Calculated properties

Formula, Symmetry, System, Theory, Remark, Substitution energy [eV]
orthorhombic MgSiN2, Pna21, "O substituting for N (site 1 of 2), 1 in 16", DFT-PBE, doubtful: it includes the strain energy of another functional's geometry, 0.31